RuI3 (P63/mcm) by PBEsol+DMFT → largest lasting moment of a d shell in the paramagnet 0.363 μB, largest instantaneous moment of a d shell 1.458 μB, mass enhancement of the quasiparticles 1.291
MnGe4Se5 (I4, No. 79) by PBEsol+DMFT (remark: not the ground state) → largest lasting moment of a d shell in the paramagnet 4.761 μB, largest instantaneous moment of a d shell 4.787 μB
Ca4Ni4Pb (C2/m, No. 12) by PBEsol+DMFT → largest lasting moment of a d shell in the paramagnet 0.097 μB, largest instantaneous moment of a d shell 0.924 μB, mass enhancement of the quasiparticles 1.335
Fe2InSi (P4/mmm, No. 123) by PBEsol+DMFT → largest lasting moment of a d shell in the paramagnet 0.551 μB, largest instantaneous moment of a d shell 1.746 μB, mass enhancement of the quasiparticles 1.692